Q: What does HSE06+SOC give for holes in Zn2P2Se6 (R-3)?
A: The Seebeck coefficient at 900 K (doping 1e+18 per cm³) is 707 μV/K, the Seebeck coefficient at 900 K (doping 1e+19 per cm³) is 509 μV/K, the Seebeck coefficient at 900 K (doping 1e+20 per cm³) is 312 μV/K and the Seebeck coefficient at 900 K (doping 1e+21 per cm³) is 126 μV/K.

Task: estimate the r²SCAN result for SrZr4Se8 (No. 166).
Answer: electron phonon coupling lambda 0.48, three lowest branches share of lambda 24 %, superconducting temperature 0.67 K, superconducting temperature anisotropic 0.93 K, superconducting temperature by McMillan's formula 0.79 K and superconducting temperature by Allen and Dynes formula 0.80 K

Task: estimate the r2SCAN+rVV10 result for MgBe2Te3 (No. 9) (temperature: 600 K).
Answer: cubic forces at classical thermal displacements percent of harmonic 26, four phonon percent of heat carrying phonons scattering 20 and tunnelling percent of conductivity 2

Q: What does r²SCAN give for A15 Mo3Al (Pm-3n)?
A: The highest phonon frequency is 359 cm-1, the mean phonon frequency is 232 cm-1, the Debye temperature of the mean phonon frequency is 445 K, the widest phonon gap is 55 cm-1, the zero point energy is 43.1 meV/atom and the isochoric specific heat at 298 K is 0.283 J/(g K).

Q: What does r²SCAN give for LaAl3(BO3)4 (No. 155) (temperature: 600 K)?
A: The lattice thermal conductivity within one 100 nm grain (a) is 4.6 W/(m K), the lattice thermal conductivity within one 100 nm grain (b) is 4.6 W/(m K) and the lattice thermal conductivity within one 100 nm grain (c) is 3.8 W/(m K).

Task: estimate the r²SCAN result for NaHg2O2I (No. 180).
Answer: electronic permittivity 4.85, ionic permittivity 4.72, refractive index 2.20, birefringence 0.219, reflectance below the gap 0.141 and electronic polarisability 17.6 Å³ per formula unit

Task: estimate the r2SCAN+rVV10 result for Sr4OBr6 (No. 186) (temperature: 600 K).
Answer: lattice thermal conductivity (a) 0.53 W/(m K), lattice thermal conductivity (b) 0.53 W/(m K) and lattice thermal conductivity (c) 0.52 W/(m K)

Q: What does r²SCAN give for AlB2 (No. 191)?
A: The rms displacement along one axis at 298 K (Al) is 0.074 Å and the rms displacement along one axis at 298 K (B) is 0.065 Å.

Q: What does r²SCAN give for La3ScO6 (Cmc21) (at 600 K)?
A: The cubic forces at classical thermal displacements percent of harmonic is 22, the four phonon percent of heat carrying phonons scattering is 14 and the tunnelling percent of conductivity is 37.

Q: What does r2SCAN+rVV10 give for MgGa2Te4 (No. 121)?
A: The mean phonon frequency (Mg) is 236 cm-1, the mean phonon frequency (Ga) is 157 cm-1 and the mean phonon frequency (Te) is 102 cm-1.

Task: estimate the r2SCAN+SOC result for In2SnTe (No. 122) (remark: The undoped crystal's own electrons and holes change the coefficient by 10 μV/K or more up to 10¹⁹ per cm³ at 300 K, up to 10¹⁹ at 600 K and up to 10²⁰ at 900 K, and the second set's often at heavier doping and lower temperature too. Those values, of which some even have their sign reversed, hang on the gap, and on giving electrons and holes the same relaxation time. r2SCAN usually makes a gap too narrow. HSE06 gives these bands a gap of 0.19 eV).
Answer: undoped conductivity over relaxation time (a, 300 K) 0.37 ×10¹⁸ per Ω m s, undoped conductivity over relaxation time (a, 600 K) 0.96 ×10¹⁸ per Ω m s, undoped conductivity over relaxation time (a, 900 K) 1.9 ×10¹⁸ per Ω m s, undoped conductivity over relaxation time (c, 300 K) 0.39 ×10¹⁸ per Ω m s, undoped conductivity over relaxation time (c, 600 K) 1.0 ×10¹⁸ per Ω m s and undoped conductivity over relaxation time (c, 900 K) 2.0 ×10¹⁸ per Ω m s

Task: estimate the r²SCAN result for CaCd2As2 (No. 164) (temperature: 300 K).
Answer: lattice thermal conductivity (a) 2.5 W/(m K), lattice thermal conductivity (b) 2.5 W/(m K) and lattice thermal conductivity (c) 2.1 W/(m K)

Task: estimate the r2SCAN+rVV10 result for Al3AsSe3 (No. 8) (temperature: 600 K).
Answer: median speed (heat carriers along the worst direction) 1.6 km/s and median lifetime (heat carriers along the worst direction) 20 ps

Q: What does r²SCAN give for NaBa3NbO6 (No. 167)?
A: The static dielectric constant is 22.

Task: estimate the r²SCAN result for Mg2CdO3 (No. 164).
Answer: static dielectric constant 13

Q: What does r²SCAN give for ThRhSi3 (No. 107)?
A: The resistivity at 300 K (a) is 26 μΩ cm and the resistivity at 300 K (c) is 56 μΩ cm.

Q: What does r²SCAN give for pyrochlore Lu2Ge2O7 (No. 227) (temperature: 300 K)?
A: The frequency below which heat is carried (50%) is 65 cm-1 and the frequency below which heat is carried (90%) is 242 cm-1.

Task: estimate the r²SCAN result for BaGaTaO5 (No. 15).
Answer: highest phonon frequency 901 cm-1, mean phonon frequency 340 cm-1, Debye temperature of the mean phonon frequency 653 K, widest phonon gap 74 cm-1, zero point energy 63.3 meV/atom and isochoric specific heat at 298 K 0.332 J/(g K)

When BaCa(CO3)2 (P321) is measured, the refractive index is 1.672 (paralstonite, at 589 nm, in the basal plane) and the refractive index is 1.527 (paralstonite, at 589 nm, along c).
Task: estimate the r²SCAN result for paralstonite BaCa(CO3)2.
Answer: refractive indices for light polarised (across c) 1.689 and refractive indices for light polarised (along c) 1.542

Q: What does HSE give for the XPS Se 3d5/2 signal of Ag2In2SeS3 (No. 5)?
A: The binding energy from the valence band top is 52.70 eV.

Task: estimate the r²SCAN result for EuZnAsF (No. 129).
Answer: nearest neighbours (Eu–F) 2.49 Å and nearest neighbours (Zn–As) 2.56 Å

Task: estimate the r²SCAN result for LaZnInS3 (No. 62).
Answer: mean phonon frequency (La) 104 cm-1, mean phonon frequency (Zn) 134 cm-1, mean phonon frequency (In) 54 cm-1 and mean phonon frequency (S) 206 cm-1

Q: What does r²SCAN give for LaRuGe (No. 129)?
A: The phonon-limited resistivity at 300 K is 68 μΩ cm.

Task: estimate the r2SCAN and r2SCAN+rVV10 result for AgScTe2 (No. 160) (remark: signs depend on the cell's orientation).
Answer: ions' part of the Pockels coefficient (r33) -0.26 pm/V, ions' part of the Pockels coefficient (r22) -0.40 pm/V, ions' part of the Pockels coefficient (r13) -0.63 pm/V and ions' part of the Pockels coefficient (r51) -0.53 pm/V